Formula  Symmetry  Case  Functional  Result
triclinic Y3Rh4In7  P-1  neutral In self-interstitial (In_i), cell size N_atoms = 28  DFT-PBEsol  DOS within ~0.4 eV of EF 0.507 states/eV per atom
orthorhombic Mg2Pt5Au  Pbam  neutral Au-on-Pt antisite (AuPt) (site 2 of 3), cell size N_atoms = 32  r2SCAN-L  DOS within ~0.4 eV of EF 0.714 states/eV per atom
rhombohedral Ti3GaC  R-3m  -  r2SCAN+SOC  DOS within ~0.4 eV of EF 0.635 states/eV per atom
monoclinic Y4SiPTe2  P2/m  neutral C interstitial (C_i), cell size N_atoms = 32  DFT (r2SCAN)  DOS within ~0.4 eV of EF 0.286 states/eV per atom
tetragonal Sr2Cu3Ga4Ge  P-4m2  substitutional Si impurity at the Ga site (SiGa) (site 1 of 3), 25% Si substitution  DFT (r2SCAN)  DOS within ~0.4 eV of EF 0.310 states/eV per atom
orthorhombic BaCaAu10  Pmmm  neutral O interstitial (O_i), cell size N_atoms = 24  rMS-RPBEl  DOS within ~0.4 eV of EF 0.288 states/eV per atom
orthorhombic Mo12PtSi3  Pmmm  neutral missing Mo atom (VMo) (site 5 of 5), cell size N_atoms = 32  DFT-PBEsol  DOS within ~0.4 eV of EF 0.614 states/eV per atom
rhombohedral TiTa2NbMo4  R-3m  neutral Ti-on-Ta antisite (TiTa), cell size N_atoms = 32  HSE03  DOS within ~0.4 eV of EF 0.942 states/eV per atom
orthorhombic La2ScRh4Si3  C222  -  TM  DOS within ~0.4 eV of EF 0.592 states/eV per atom
tetragonal Ag9ZnIn2  P4/mmm  -  DFT (r2SCAN)  DOS within ~0.4 eV of EF 0.289 states/eV per atom
monoclinic PtAu2Cu3  C2/m  neutral missing Cu atom (VCu) (next to 6 Au, 4 Cu and 2 Pt), cell size N_atoms = 36  hybrid DFT (HSE06)  DOS within ~0.4 eV of EF 0.228 states/eV per atom
D03 triiron silicide  -  substitutional Pd impurity at the Fe site (PdFe) (next to 8 Fe), 8.33% Pd substitution  DFT (r2SCAN)  DOS within ~0.4 eV of EF 0.714 states/eV per atom; spin polarization near EF -56.61 %; total magnetic moment per cell 25.61 μB; maximum spin magnetic moment on a single atom 2.729 μB